r2SCAN run on BeHgZnS3 (space group Imm2), (100) face, 3.7 Å thick film finished: IP = 5.59 eV
HSE06 run on MoPd4 (space group I4/m) finished: mean density of states in a window of roughly ±0.4 eV centred on EF = 0.576 states/eV per atom
r2SCAN+SOC run on Zr7C2N5 (space group C2/m), neutral v_{N} center (site 1 of 3), cell size N_atoms = 42 finished: mean density of states in a window of roughly ±0.4 eV centred on EF = 0.260 states/eV per atom
PBEsol run on Hf5In (space group P-62m) finished: formation energy per atom = -0.08 eV per atom
r2SCANh run on ordered In0.2Ga0.6Al0.2P (space group P1), neutral Al_{Ga} center (site 2 of 3), cell size N_atoms = 40 finished: computed maximum gap around the Fermi energy = 2.228 eV, computed energy separation between the highest filled and lowest empty states = 2.228 eV
DSH run on ordered Hf0.25Zr0.75S1.5Se0.5 (space group P2/m), vanadium dopant on a zirconium site (site 3 of 3), 1 of 6 replaced (remark: doubtful: the moment doesn't fit the electron count, so bands are partly filled on this k-mesh) finished: computed maximum gap around the Fermi energy = 0.879 eV, computed energy separation between the highest filled and lowest empty states = 0.000 eV, net spin magnetisation per cell = 2 Bohr magnetons, maximum site-projected spin moment = 1.839 Bohr magnetons
r2SCAN run on Ir2Si (space group Pnma), As_{Si} center, 1 of 8 replaced finished: a-axis length = 5.303 Å, b = 3.997 Å, unit-cell edge length c = 7.697 Å, average bond length at the dopant site (7 nearest neighbors) = 2.504 Å, ΔV/V (per-atom volumes) = 1.088 %
r2SCAN+rVV10 run on ZrPtS3Se (space group P3m1), Cl substituting for S (site 3 of 3), 1 in 12 finished: computed maximum gap around the Fermi energy = 0.500 eV, computed energy separation between the highest filled and lowest empty states = 0.000 eV
HSE06 run on Sr8AuP5 (space group I-4) finished: computed maximum gap around the Fermi energy = 1.653 eV, computed energy separation between the highest filled and lowest empty states = 1.653 eV
PBEsol run on CuRhSiS4 (space group Imma), Pb_{Rh} center, 1 of 4 replaced finished: energy of substitution = 2.82 eV
r2SCAN+SOC run on CaHgBr2 (space group R-3m), (11-20) surface, 10.4 Å film finished: computed smallest valence-to-conduction band gap at the same k-point = 3.330 eV
r2SCAN run on NbAu2 (space group P6/mmm), Ni_{Au} center, 1 of 18 replaced finished: mean density of states in a window of roughly ±0.4 eV centred on EF = 0.327 states/eV per atom
r2SCAN run on Fe5Ga (space group C2/m), (100) face, 13.8 Å thick film finished: work function Φ = 3.95 eV
LDA run on YScAsTe (space group R3m), (11-20) face, 10.0 Å thick film finished: mean density of states in a window of roughly ±0.2 eV centred on EF = 0.444 states/eV per atom
r2SCAN+D3(BJ) run on 6R-tantalum diselenide (space group R3m), Cl_{Se} center (site 2 of 4), 1 of 16 replaced finished: mean density of states in a window of roughly ±0.4 eV centred on EF = 0.434 states/eV per atom
HSE06+D3 run on SiBiTe3 (space group P-31m), ultrathin sheet, layer count 2 finished: electron affinity χ = 3.82 eV
WC run on Zn3CuSn3SiP8 (space group C2) (remark: doubtful: it includes the strain energy of another functional's geometry) finished: formation energy per atom = -0.14 eV per atom
HSE06 run on TaW3Se6Te2 (space group Pmm2) finished: mean density of states in a window of roughly ±0.4 eV centred on EF = 0.173 states/eV per atom
HSE06 run on LiIn5S4Se4 (space group P-42m) finished: a-axis length = 5.701 Å, unit-cell edge length c = 11.69 Å, theoretical density = 4.480 g/cm^3, mean nearest-neighbour (NN) spacing = 2.497 Å, average distance from In to its 4 nearest neighbors = 2.553 Å
HSE06 run on rock-salt indium arsenide (space group Fm-3m), neutral In_{As} center, supercell size: 32 atoms, chemical potential limit: In-rich (remark: doubtful: it includes the strain energy of another functional's geometry) finished: defect formation enthalpy ΔHf = -0.12 eV
TASK run on Pd5SnTe2 (space group I4/mmm) finished: mean density of states in a window of roughly ±0.2 eV centred on EF = 0.343 states/eV per atom
HSE06 run on chalcopyrite zinc silicon phosphide, Mg_{Zn} center, 1 of 8 replaced finished: computed energy separation between the highest filled and lowest empty states = 2.004 eV
r2SCAN-L run on KBaMo6Te6 (space group P-6) finished: volume per atom = 26.7 Å3/atom
r2SCAN run on VCu2 (space group P6/mmm), (10-10) face, 14.3 Å thick film finished: mean nearest-neighbour (NN) spacing = 2.396 Å, film thickness (nucleus to nucleus) = 13.17 Å, closest atom–atom distance = 2.394 Å